We ran r²SCAN+rVV10 on Na3InS3 (C2/c) and found that its first-neighbor distance r(In–S) is 2.43 Å and its first-neighbor distance r(Na–S) is 2.71 Å. We ran r2SCAN on Pd3BaGe2 (P6/mmm) and found that its first-neighbor distance r(Pd–Ge) is 2.56 Å and its first-neighbor distance r(Ba–Ge) is 3.51 Å. When CrBiS2 (R-3m) is calculated with r2SCAN, the first-neighbor distance r(Cr–S) is 2.40 Å and the first-neighbor distance r(Bi–S) is 2.81 Å. When Ni21U2B6 (Fm-3m) is calculated with r2SCAN, the first-neighbor distance r(Ni–B) is 2.06 Å, the shortest Ni–Ni distance is 2.38 Å and the first-neighbor distance r(U–Ni) is 2.47 Å. When Ni12NbGe3 (P4/mmm) is calculated with r2SCAN, the first-neighbor distance r(Ni–Ge) is 2.47 Å, the shortest Ni–Ni distance is 2.50 Å and the first-neighbor distance r(Nb–Ni) is 2.52 Å. When SrMnO4B (Pnma) is calculated with r²SCAN+U, the first-neighbor distance r(B–O) is 1.38 Å, the first-neighbor distance r(Mn–O) is 1.86 Å and the first-neighbor distance r(Sr–O) is 2.45 Å. We ran r²SCAN+rVV10 on magnesium bromide (R-3m) and found that its first-neighbor distance r(Mg–Br) is 2.67 Å. We ran r2SCAN on Gd6Zn23 (Fm-3m) and found that its shortest Zn–Zn distance is 2.58 Å and its first-neighbor distance r(Gd–Zn) is 3.06 Å. We ran r2SCAN on Sr28In11 (Imm2) and found that its first-neighbor distance r(Sr–In) is 3.34 Å. We ran r²SCAN+rVV10 on Ti(N3)Cl3 (P-1) and found that its shortest N–N distance is 1.13 Å, its first-neighbor distance r(Ti–N) is 2.06 Å and its first-neighbor distance r(Ti–Cl) is 2.19 Å. We ran r²SCAN+U on PtCuO2 (Pmmm) and found that its first-neighbor distance r(Cu–O) is 1.97 Å and its first-neighbor distance r(Pt–O) is 2.03 Å. We ran r2SCAN on CsTa(AsO4)2 (C2/m) and found that its first-neighbor distance r(As–O) is 1.63 Å, its first-neighbor distance r(Ta–O) is 1.95 Å and its first-neighbor distance r(Cs–O) is 3.14 Å.